DFT results

tetragonal lanthanum palladium oxide (La2Pd2O5) (space group P42/m, no. 84), carriers: holes by HSE06 with spin-orbit coupling where it matters, averaged at 300 K, over all directions => HSE06 mean hole effective mass m_h* 6.22 m_e